Calculations on In2TeP in Imma with r²SCAN yield a density of electronic states g(E) within roughly 0.2 eV on either side of the Fermi level of 0.222 states/eV per atom.
Calculations on a sheet of WTiSe3Te (both in-plane lattice constants changed by +1.5%) with GGA-PBE yield a density of electronic states g(E) within roughly 0.2 eV on either side of the Fermi level of 0.574 states/eV per atom, an E_strain of 4.962 meV atom⁻¹ and a mean in-plane 2D stress (positive = tensile) of 1.550 N/m.
With SCAN, we obtain for LuAuGe in P63mc (+1% uniaxial strain along [0001]) (remark: doubtful) a density of electronic states g(E) within roughly 0.2 eV on either side of the Fermi level of 0.119 states/eV per atom.
Calculations on Cd3BiNAs2 in P-6m2 with r²SCAN yield a density of electronic states g(E) within roughly 0.2 eV on either side of the Fermi level of 0.164 states/eV per atom.
Calculations on magnesium tin mercury oxide (Mg2SnHgO4) in R3m with r²SCAN yield a density of electronic states g(E) within roughly 0.2 eV on either side of the Fermi level of 0.026 states/eV per atom.
With r²SCAN, we obtain for PbCuOS in Pmmm a density of electronic states g(E) within roughly 0.2 eV on either side of the Fermi level of 0.332 states/eV per atom and a mean magnitude of the group velocity on the Fermi surface of 5.364 10⁵ m/s.
Calculations on NbN in Fm-3m with revPBE yield a density of electronic states g(E) within roughly 0.2 eV on either side of the Fermi level of 0.508 states/eV per atom.
With rSCAN, we obtain for TaNbMo2 in P2/m a density of electronic states g(E) within roughly 0.2 eV on either side of the Fermi level of 0.623 states/eV per atom and a mean magnitude of the group velocity on the Fermi surface of 6.373 10⁵ m/s.
Calculations on TaNbCN in Pm (under uniaxial strain of +3% in the [100] direction, other dimensions fixed) with LAK yield a density of electronic states g(E) within roughly 0.2 eV on either side of the Fermi level of 0.474 states/eV per atom.
With PBE+D3(BJ), we obtain for InB3N4 in Pmm2 a density of electronic states g(E) within roughly 0.2 eV on either side of the Fermi level of 0.122 states/eV per atom.
Calculations on intermetallic LiIn in Pm-3m with GGA-PBE yield a density of electronic states g(E) within roughly 0.2 eV on either side of the Fermi level of 0.313 states/eV per atom and a mean magnitude of the group velocity on the Fermi surface of 12.22 10⁵ m/s.
Calculations on ordered Pd2Ge0.5Si0.5 in P-6m2 (at 6 GPa) with GGA-PBE yield a density of electronic states g(E) within roughly 0.2 eV on either side of the Fermi level of 0.484 states/eV per atom.